DFT results

Formula & Space group & System & Method & Remark & Result \\
\hline
GeSi$_{2}$ & I4$_{1}$/amd & -2% uniaxial strain along [100] & r2SCAN & - & computed smallest direct gap 0.575 eV \\
Hg$_{2}$Mg$_{2}$Se$_{3}$Te & P3m1 & - & N12-SX & - & computed smallest direct gap 0.796 eV; hole effective mass (harmonic mean over directions) 0.222 mₑ \\
AlB$_{3}$P$_{4}$ & Cm & +1.6% biaxial strain in the (010) plane, other dimensions held & PBEsol & - & computed smallest direct gap 0.596 eV \\
AlCuO$_{6}$Sn$_{2}$ & R3 & - & HSEsol & doubtful & computed smallest direct gap 1.201 eV \\